melt-quenched amorphous Fe56Sc13B31 (at.%) was studied in r²SCAN (remark: a learned potential made the glass), where its harmonic specific heat at 500 K equals 0.570 J/g·K and its harmonic specific heat at 600 K equals 0.583 J/g·K.

amorphous Sb15Se85 was studied in r2SCAN+rVV10 (remark: a learned potential made the glass), where its harmonic specific heat at 100 K equals 0.218 J/g·K, its harmonic specific heat at 150 K equals 0.252 J/g·K, its harmonic specific heat at 200 K equals 0.268 J/g·K, its harmonic specific heat at 250 K equals 0.276 J/g·K, its harmonic specific heat at room temperature equals 0.280 J/g·K and its harmonic specific heat at 400 K equals 0.285 J/g·K.